Computed values

CaZrSi2O7 [C2] by r²SCAN, of the electrons alone, at long wavelengths -> birefringence δ 0.047, optical refractive index 1.782 [observed: refractive index = 1.736 (gittinsite, at 589 nm)]